{"formula": "amorphous InGaZnO4 generated with a cooling rate of 3 K/ps", "case": "O atom (bonded to 1 In, 1 Ga and 2 Zn; 3.06 Å from the defect) at interstitial H (charge +1; as a hydroxyl; nearest metals In at 2.6 Å, Zn at 2.6 Å, In at 2.6 Å, Ga at 2.7 Å and Zn at 2.9 Å)", "xc": "r²SCAN", "remark": "not checked against measurements; a learned potential made the glass; includes a lasting rearrangement of the glass; without the cell's charged background, about 0.2 eV higher per unit of positive charge; with the core hole its sign may differ", "initial-state contribution to the O 1s binding energy shift from the average over O atoms in the defect-free film [eV]": 0.23, "ΔEB(O 1s, initial state) with respect to the same site in the defect-free cell [eV]": 0.08}